| crystal | space group | theory | result | expt. |
|---|---|---|---|---|
| LiSbS₂ | R3̄m | HSE06 hybrid DFT | computed minimum direct band gap 1.44 eV | - |
| CuAlSiSe4 | I-4 | HSE06 hybrid DFT | computed minimum direct band gap 3.24 eV; volumetric mass density 4.38 g/cm^3; energy above the lowest-energy combination of other phases 20 meV/atom | CuAlSiSe4 (tetragonal): density = 4.23 g/cm³ |
| LuTaO4 | I41md | r2SCANh | computed minimum direct band gap 5.00 eV; volumetric mass density 9.14 g/cm^3; energy above the lowest-energy combination of other phases 82 meV/atom | LuTaO4 (phase not stated): density = 9.75 g/cm³ |
| Rb₂AgBiI₆ | Fm3̄m | HSE06 hybrid DFT | computed minimum direct band gap 2.41 eV; volumetric mass density 4.66 g/cm^3; energy above the lowest-energy combination of other phases 39 meV/atom | - |
| Cs₂AgAlF₆ | Fm3̄m | r2SCAN0 | computed minimum direct band gap 6.91 eV; volumetric mass density 5.26 g/cm^3; energy above the lowest-energy combination of other phases -32 meV/atom | - |
| Na₂NiP₂ | Cmcm | HSE06 hybrid DFT | computed minimum direct band gap 1.28 eV | - |
| Rb₃AuPb₄ | Pmmn | HSE06 hybrid DFT | computed minimum direct band gap 0.88 eV | - |
| Cs2BeSn4 | F-43m | HSE06 hybrid DFT | computed minimum direct band gap 1.12 eV | - |
| InAlSnCl₆ | Pna2₁ | HSEsol | computed minimum direct band gap 4.53 eV; volumetric mass density 2.56 g/cm^3; energy above the lowest-energy combination of other phases 36 meV/atom | - |
| SnNbO3 | P-1 | r2SCAN+rVV10 | computed minimum direct band gap 0.60 eV | - |
| SrRhH₇ | C2 | r2SCAN meta-GGA | computed minimum direct band gap 3.45 eV | - |
| half-Heusler LiMgP | F4̄3m | HSE06 hybrid DFT | computed minimum direct band gap 3.31 eV; volumetric mass density 1.93 g/cm^3; energy above the lowest-energy combination of other phases -87 meV/atom | - |